Computed values

the reaction AlHI* → AlH* + I* on Al-terminated NiAl(100) / optB88-vdW//rev-vdW-DF2 (remark: this method puts whole depositions too far uphill) / ΔE_rxn (species adsorbed separately): -0.53 eV
diffusion of the interstitial O along the coincidence interface of Al3Sc(111) with N-terminated wurtzite AlN(000-1), 4:13 heterointerface supercell, azimuthal angle 13.9°, misfit strain of 3.2% and 3.2% accommodated in AlN / RPBE (remark: the same calculation in r2SCAN missed its lab check; an idealized interface) / migration barrier along [10-1]: 0.93 eV / migration barrier along [-12-1]: 0.93 eV / minimum migration barrier over directions, relative to the bulk value: 0.41 eV / migration barrier in the easiest direction minus the bulk's, plus the segregation energy: -1.24 eV
MeOH adsorbed on fluorinated rutile GeO2(110), with 5.6 terminal F and 5.6 bridging F per nm², not dissociated, surface concentration 0.93E14 cm-2 / RPBE-D3//r²SCAN+rVV10 (remark: not checked against measurements; the gap nearly closes, so it's sensitive to the cell and method; depends on the slab's thickness) / energy of adsorption, negative when adsorption is favorable: -0.35 eV
gas-phase ion-pair formation e⁻ + SiCl3(hfac) → SiCl2(hfac)⁺ + Cl⁻ + e⁻, hfac: hexafluoroacetylacetonato / PBE0-D3(BJ)//ωB97X-D3(BJ) (remark: not checked against measurements) / thermochemical threshold Eth(0 K): 6.50 eV
interstitial H near the interface of HfO2 on GaAs(110), 0.2 Å into the GaAs from interface 2, the lower (110) face of GaAs against HfO2, bonded to 1 O at charge +1, bonded to 2 Hf at charge -1 / HSE06 (remark: one site in one model) / net spin moment, q = +1: 0.00 μ_B / nearest-neighbor distance of the H atom, to O, charge state +1: 0.997 Å / IAO partial charge on H (charge state +1): 0.37 e
HfO2 in No. 29, pair made of an Y-on-Hf substitution and a Mg-on-Hf substitution (Y_Hf–Mg_Hf), lowest-energy configuration for each charge state / r2SCAN (remark: not checked against measurements) / lowest principal elastic dipole moment at charge -1 and EF = Ev (positive sign: defect expands the lattice): -0.6 eV / elastic dipole P_mid (intermediate eigenvalue, positive for outward expansion of the crystal), charge -1, EF = VBM: 14.7 eV / maximum eigenvalue of the elastic dipole tensor Pij for q = -1 and EF = E_VBM (positive = expansive): 17.8 eV
gas-phase conversion of In(CH3O)2Cl to In(CH3O)3 via protonolysis by CH3OH with release of HCl / ωB97M-V//ωB97X-D3(BJ) / ΔrH(298 K): 93.0 kJ mol⁻¹ / reaction free energy ΔG at 100 °C and 1 bar: 101.6 kJ mol⁻¹ / reaction free energy ΔG at 200 °C and 1 bar: 104.3 kJ mol⁻¹ / reaction free energy ΔG at 300 °C and 1 bar: 107.0 kJ mol⁻¹ / reaction free energy ΔG at 400 °C and 1 bar: 109.7 kJ mol⁻¹
amorphous SiO2 with 4.1 OH per nm², band of the twist of CH2 bonded to C and Si (mixed with the rock of CH3 bonded to C; the lower in wavenumber of 2 such; one mode per cell) at the reacting site after the step O-H* + O-Si(nPr)Cl2* → (O)2Si(nPr)Cl* + HCl (earlier: Si(nPr)Cl3 binds at O-H and loses Cl as HCl), 1.5 nm² cell / rev-vdW-DF2 (remark: such values missed their lab check in r2SCAN+rVV10; one small patch, and a learned potential made the glass; the product may have lower forms) / ω_harm: 995 1/cm
bare (110)-oriented tantalum surface, ordered monolayer of the carboxylic acid C7H6O2 (R-COOH → RCOO* + ½ H2, R = phenyl), 5.21 molecules/nm², 2 per cell / rev-vdW-DF2 (remark: not checked against measurements; a carboxylate has bent over, and binds through its carbon too) / monolayer formation energy per molecule from the uncoated substrate and the vapor (negative values favorable): -3.15 eV / areal reaction energy ΔE/A (uncoated surface and gas as reference, ΔE < 0 favorable): -16.4 eV/nm²
Ba/W co-substituted Pca2₁ HfO2 (Ba on 6.25% of cation sites, W on 6.25% of cation sites), no applied stress, one SQS realization with cell contents Hf28Ba2W2O64 / HSE06 (remark: not checked against measurements) / unit-cell dimension a: 5.334 Å / lattice parameter b: 5.092 Å / lattice parameter c: 5.123 Å
bare (0001)-oriented cobalt surface, Cl atom (in AlCl2; bonded to Al, and to 3 Co of the surface) of the adsorbed product of the step AlCl3 → AlCl2* + Cl*, adsorbed at a surface density of 1.19 × 10¹⁴ per cm² / RPBE ΔSCF on r²SCAN+rVV10 geometries (remark: not checked against measurements; the product may have lower forms) / Cl 2p3/2 binding energy shift relative to Cl bonded to Al in gas-phase AlCl3 (work function of the adsorbate-free surface added): -2.55 eV
Si(110), with one H on each top Si atom, ordered monolayer of the alkyne C8H6 (Si-H* + R-C≡CH → Si-CH=CHR*, R = phenyl) / r²SCAN+rVV10 on rev-vdW-DF2 geometries (remark: this kind of calculation missed its lab check) / grafting density σ with the lower energy per molecule (tested at 3.19 and 4.79): 4.79 molecules/nm²
the reaction Ru(chd)(CO)3* → Ru(CO)3* + chd* on Ru(10-15) precovered with 11.8 H per nm², 1.69 nm² cell, chd: 1,3-cyclohexadiene / harmonic transition-state theory on optB88-vdW//rev-vdW-DF2 (remark: the same calculation in rev-vdW-DF2 missed its lab check on clean surfaces' barriers; DFT didn't follow the whole path; may be too fast, as any rise to the separated fragments isn't counted) / base-10 logarithm of the reaction probability per incident gas molecule at 300 °C, if not blocked by the layer: 0.0
α-Al2O3 in R-3c, Ge on Al's site next to interstitial O, in its lowest form at each charge / r2SCAN (remark: not checked against measurements) / lowest principal elastic dipole moment at charge -1 and EF = Ev (positive sign: defect expands the lattice): 6.7 eV / elastic dipole P_mid (intermediate eigenvalue, positive for outward expansion of the crystal), charge -1, EF = VBM: 21.5 eV / maximum eigenvalue of the elastic dipole tensor Pij for q = -1 and EF = E_VBM (positive = expansive): 24.0 eV
the gas-phase ligand exchange WH2Cp2 + Al(N(CH3)2)3 → WH(N(CH3)2)Cp2 + AlH(N(CH3)2)2 / transition-state theory with Eckart tunneling on PW6B95-D3(BJ)//ωB97X-D3(BJ) (remark: not checked against measurements) / common logarithm of the high-pressure limiting rate coefficient in cm³ molecule⁻¹ s⁻¹ at 100 °C: -29.9 / common logarithm of the high-pressure limiting rate coefficient in cm³ molecule⁻¹ s⁻¹ at 200 °C: -27.1 / common logarithm of the high-pressure limiting rate coefficient in cm³ molecule⁻¹ s⁻¹ at 300 °C: -25.3 / common logarithm of the high-pressure limiting rate coefficient in cm³ molecule⁻¹ s⁻¹ at 400 °C: -23.9
Ti in No. 194, substrate-free layer, 1.27 nm thick, parallel to the (10-10) plane, 10 atomic layers thick, outermost Ti layer on each side 0.85 Å from the subsurface layer before relaxation / r2SCAN (remark: magnetic here, unlike the bulk, perhaps spuriously; functionals differ widely on its moments) / Fermi-level DOS per atom: 0.818 states/(eV atom)